| compound | case | method | remark | result |
|---|---|---|---|---|
| dangling bond on a Ga atom bonded to three N, with S added, near the interface of SiO2 on the polar orientations of GaN | SiO2/GaN interface 1, gallium-polar (0001) orientation of the GaN, 0.7 Å into the GaN | HSE06 | one site in one model; the passivant doesn't stay bonded at the defect; the defect moves or rebonds away from this site; its rebonding leaves an atom further out short of a bond; its depth differs with its charge | integrated spin density in charge state +5 0.00 μB; shortest bond distance from the S atom, to a neighbouring O, charge state +5 1.520 Å; IAO atomic charge of S for the defect in charge state +5 1.72 e |
| near-interfacial O vacancy in the am-Al2O3/SnO(001) heterostructure | at a depth of 1.5 Å in amorphous Al2O3 from interface 2, 3-fold coordinated by Al | HSE06+D3(BJ) | one site in one model | integrated spin density in charge state +2 0.00 μB; R_min(Al-Al) across the vacancy (charge +2) 3.37 Å |
| an O vacancy near the interface of amorphous Al2O3 on ZnO(11-20) | 2.1 Å into the amorphous Al2O3 from interface 1, at a site bonded to 3 Al | HSE06 | one site in one model | integrated spin density in charge state +2 0.00 μB; R_min(Al-Al) across the vacancy (charge +2) 3.46 Å |
| Nb adatom on free-standing monolayer 2H-MoS2 | - | HSE06 | the same atoms are lower as another defect; such sites, shapes and spins missed their lab check | net magnetic moment from spin at q = +2 3 μB; separation between the Nb atom and its closest neighbour, S, for q = +2 2.48 Å; vertical distance of Nb above the outermost atomic plane, charge +2 1.67 Å; q_Bader(Nb), charge state +2 1.34 e; net magnetic moment from spin at q = +1 4 μB; separation between the Nb atom and its closest neighbour, S, for q = +1 2.42 Å |
| N3≡Si• + NH2 near the polar-face Si3N4/Al0.25Ga0.75N interface | N-face (000-1) Al0.25Ga0.75N/a-Si3N4 interface 2, 1.0 Å into the Si3N4 | HSE06 | one site in one model | integrated spin density in charge state 0 0.00 μB |
| one O atom on free-standing monolayer h-BN with a four-atom hole (one N and its three neighbours) | at the transition state for passing through | r²SCAN+rVV10 | bonds of the sheet break open | total magnetic moment 0.00 μB |
| an extra Ni atom in amorphous SiOₓ with x = 1.75 | charge 0, mean over cells' lowest sites | r2SCAN | the glass is a bond-switching model | net spin moment 0.0 μB |
| interstitial Ga atom in the vicinity of the a-HfO2/a-In3GaZn2O8 interface | 3.5 Å into the amorphous HfO2 from interface 1, bonded to 5 O at charge +3, bonded to 1 Hf + 3 O at charge +1 | HSE06 | one site in one model | integrated spin density in charge state +1 0.00 μB; shortest bond distance from the Ga atom, to a neighbouring O, charge state +1 2.019 Å; IAO atomic charge of Ga for the defect in charge state +1 0.33 e |
| Zn_Al defect near the interface between amorphous Al2O3 and the amorphous In3GaZn2O8 beneath it | at a depth of 1.3 Å in amorphous Al2O3 from interface 1, 4-fold coordinated by O | HSE06 | one site in one model | integrated spin density in charge state -1 0.00 μB; shortest bond distance from the Zn atom, to a neighbouring O, charge state -1 1.908 Å; IAO atomic charge of Zn for the defect in charge state -1 1.54 e |
| an O vacancy near the interface of amorphous Al2O3 on monolayer WSe2 | 2.1 Å into the amorphous Al2O3 from interface 2, at a site bonded to 3 Al | HSE06+D3(BJ) | one site in one model | integrated spin density in charge state +1 1 μB; R_min(Al-Al) across the vacancy (charge +1) 3.12 Å; largest Hirshfeld atomic magnetic moment, on Al, in charge state +1 0.37 μB |
| near-interface H interstitial in SiO2/Ge(001) | depth of 1.0 Å in amorphous SiO2 from interface 2, 1 O neighbor(s) in charge state +1, 1 Ge neighbor(s) in charge state -1 | HSE06 | one site in one model; its rebonding leaves an atom further out short of a bond; its depth differs with its charge | integrated spin density in charge state -1 0.00 μB; shortest bond distance from the H atom, to a neighbouring Ge, charge state -1 1.556 Å; IAO atomic charge of H for the defect in charge state -1 -0.09 e |
| defect complex of an oxygen vacancy and an added hydrogen atom near the a-La2O3/a-HfO2 heterointerface | 0.5 Å into the a-HfO2 from interface 1 | HSE06 | one site in one model; the passivant doesn't stay bonded at the defect | integrated spin density in charge state +3 0.00 μB; shortest bond distance from the H atom, to a neighbouring O, charge state +3 1.007 Å; IAO atomic charge of H for the defect in charge state +3 0.35 e |
| near-interface O interstitial in SiO2/Si(110) | 1.7 Å from interface 1 into the Si, q = 0: bonded to 2 Si, q = -2: bonded to 2 Si | HSE06 | one site in one model; its rebonding leaves an atom further out short of a bond; its depth differs with its charge | integrated spin density in charge state -1 1 μB; shortest bond distance from the O atom, to a neighbouring Si, charge state -1 1.641 Å; IAO atomic charge of O for the defect in charge state -1 -0.92 e; largest Hirshfeld atomic magnetic moment, on Si, in charge state -1 0.47 μB |
| interstitial O near the interface of amorphous HfO2 on amorphous InGaZnO4 | 6.1 Å into the amorphous InGaZnO4 from interface 1, bonded to 1 In + 1 O + 1 Zn at charge 0, bonded to 3 Ga + 1 In at charge -2 | HSE06 | one site in one model | integrated spin density in charge state 0 0.00 μB; shortest bond length of the O atom, to O, charge state 0 1.477 Å; IAO atomic charge of O for the defect in charge state 0 -0.59 e |
| defect complex of an oxygen vacancy and an added nitrogen atom near the a-Al2O3/a-InGaZn4O7 heterointerface | 6.4 Å into the a-InGaZn4O7 from interface 1 | HSE06 | one site in one model; the passivant doesn't stay bonded at the defect | integrated spin density in charge state +5 0.00 μB; shortest bond distance from the N atom, to a neighbouring O, charge state +5 1.231 Å; IAO atomic charge of N for the defect in charge state +5 0.25 e |
| Si_ad on free-standing ML phosphorene | - | HSE06 | such sites, shapes and spins missed their lab check | net magnetic moment from spin at q = +1 1 μB; separation between the Si atom and its closest neighbour, P, for q = +1 2.34 Å; vertical distance of Si above the outermost atomic plane, charge +1 1.51 Å; q_Bader(Si), charge state +1 0.80 e; net magnetic moment from spin at q = 0 0.0 μB; separation between the Si atom and its closest neighbour, P, for q = 0 2.31 Å |
| Si3N4/GaN(1-100) interface with a nearby nitrogen vacancy | 0.5 angstroms inside the GaN from interface 2, at a site with 3 Ga and 1 Si bonds | HSE06 | one site in one model | integrated spin density in charge state +1 0.00 μB; shortest interatomic distance across the vacant site, Si-Ga, for charge state q = +1 3.00 Å |
| interstitial N atom in the vicinity of the a-Al2O3/a-InGa3Zn2O8 interface | 0.7 Å into the amorphous InGa3Zn2O8 from interface 2, bonded to 1 In + 2 O at charge +3, bonded to 1 Ga + 1 O + 2 Zn at charge -1 | HSE06 | one site in one model | integrated spin density in charge state +1 2 μB; shortest bond distance from the N atom, to a neighbouring O, charge state +1 1.227 Å; IAO atomic charge of N for the defect in charge state +1 -0.15 e; largest Hirshfeld atomic magnetic moment, on N, in charge state +1 0.97 μB |
| Si substituting for C close to the interface between SiO2 and 4H-SiC(1-100) | interface 2, 2.1 Å deep in SiC (4H polytype), site with Si coordination number 4 | HSE06 | one site in one model | integrated spin density in charge state 0 0.00 μB; shortest bond distance from the Si atom, to a neighbouring C, charge state 0 1.861 Å; IAO atomic charge of Si for the defect in charge state 0 0.81 e |
| S on As's site with added H near the interface of Al2O3 on As-terminated In0.5Ga0.5As(001) | depth 4.0 Å in the In0.5Ga0.5As, upper As-terminated (001) face against Al2O3, interface 1 | HSE06 | one site in one model | integrated spin density in charge state 0 0.00 μB |
| Si dangling bond (backed by one Ge, one O and one Si) with added Cl near the interface of SiO2 on Si0.5Ge0.5(001) strained to Si | 0.7 Å deep in Si0.5Ge0.5, measured from interface 2 | HSE06 | one site in one model | integrated spin density in charge state 0 0.00 μB; shortest bond distance from the Cl atom, to a neighbouring Si, charge state 0 2.038 Å; IAO atomic charge of Cl for the defect in charge state 0 -0.27 e |
| B on Si's site with added H near the interface of pseudomorphic Si0.75Ge0.25 on Si(001) | 0.7 Å deep in Si0.75Ge0.25, measured from interface 1 | HSE06 | one site in one model; the passivant doesn't stay bonded at the defect | integrated spin density in charge state -1 1 μB; largest Hirshfeld atomic magnetic moment, on H, in charge state -1 0.16 μB |
| H-decorated V_Si near the HfSiO4/Si(001) interface | 3.1 Å beneath the top (001) surface of Si in contact with HfSiO4, interface 1 | HSE06 | one site in one model | integrated spin density in charge state -1 0.00 μB; shortest bond distance from the H atom, to a neighbouring Si, charge state -1 1.488 Å; IAO atomic charge of H for the defect in charge state -1 -0.11 e |
| interstitial Ir in Si-rich a-SiN:H (13 at.% H) | defect charge +1, energetically preferred site of each cell, arithmetic mean over cells | r2SCAN | the glass is a bond-switching model | net spin moment 0.0 μB |